PET-OMAD-S (machine-learned potential) gives cesium azide (CsN₃) [P4/mmm] a C11 of 25.76 GPa, a C12 of 10.23 GPa, a C13 of 12.05 GPa, a C33 of 48.77 GPa and a C44 of 0.16 GPa.

PET-MAD-S 1.6 (machine-learned potential) predicts that rubidium (Rb) [Im3̄m] has a C11 of 2.56 GPa, a C12 of 2.59 GPa and a C44 of 1.90 GPa. In the lab, it shows a C11 of 2.96 GPa (bcc), a C12 of 2.5 GPa (bcc, 298 K) and a C44 of 1.71 GPa (cubic, single crystal, 170 K).

PET-OMat-S (machine-learned potential) gives AlFe₃Ge [Pm3̄m] a C11 of 241.2 GPa, a C12 of -23.53 GPa and a C44 of -25.03 GPa.

PBE predicts that hafnium silicate (HfSiO₄) [I4̄] (same cell size and shape as GeSiO₄) has a C11 of 40.34 GPa, a C12 of 11.39 GPa, a C13 of 21.90 GPa, a C33 of 27.11 GPa and a C44 of -2.80 GPa.

EAM (force field) predicts that NiAl₂ [Fm3̄m] has a C11 of 122.0 GPa, a C12 of 81.53 GPa and a C44 of -4.32 GPa.

rev-vdW-DF2 predicts that SnPbS₂ [P4mm] (remark: doubtful: the cell is unstable against strain in DFT) has a C11 of 31.27 GPa, a C12 of 73.85 GPa, a C13 of 19.25 GPa, a C33 of 30.89 GPa and a C44 of 6.38 GPa.

PBE gives SnHfO₄ [P4̄m2] (remark: doubtful: the cell is unstable against strain in DFT) a C11 of 289.0 GPa, a C12 of 232.9 GPa, a C13 of 63.71 GPa, a C33 of 221.5 GPa and a C44 of -179.7 GPa.

PET-OMat-S (machine-learned potential) predicts that GaYN₂ [R3̄m] has a C11 of 286.2 GPa, a C12 of 134.1 GPa, a C13 of 87.23 GPa, a C33 of 316.9 GPa and a C44 of 51.29 GPa.

PET-OMat-S (machine-learned potential) gives NiCoFe₂ [P4/mmm] a C11 of 144.3 GPa, a C12 of 166.1 GPa, a C13 of 110.7 GPa, a C33 of 222.7 GPa and a C44 of 98.05 GPa.

SevenNet-0 (machine-learned potential) gives TaGe [Fm-3m] a C11 of 371.7 GPa, a C12 of 52.37 GPa and a C44 of -5.57 GPa.

PBE gives ScBN₂ [R3̄m] (remark: doubtful: the cell is unstable against strain in DFT) a C11 of 238.9 GPa, a C12 of 350.6 GPa, a C13 of 110.3 GPa, a C33 of 536.1 GPa and a C44 of -21.35 GPa.

vdW-DF-C09 predicts that Li2O [Pn-3m] (remark: doubtful: the cell is unstable against strain in DFT) has a C11 of 44.11 GPa, a C12 of 52.29 GPa and a C44 of 31.35 GPa.